Calculated properties

formula; symmetry; system; method; result
NaCrSe2; R-3m, No. 166; applied [0001]–[1-100] shear of +3%; PBEsol; "mean NN distance 2.612 Å; minimum first-shell coordination distance d_min of Na 2.889 Å; longest center-to-vertex distance in the Na coordination polyhedron 2.988 Å"
Ti3Ni3Ga2B; Amm2, No. 38; under biaxial strain of +2% in the (001) plane, other dimensions fixed; PBEsol; "mean NN distance 2.341 Å; minimum first-shell coordination distance d_min of Ga 2.465 Å; longest center-to-vertex distance in the Ga coordination polyhedron 3.043 Å"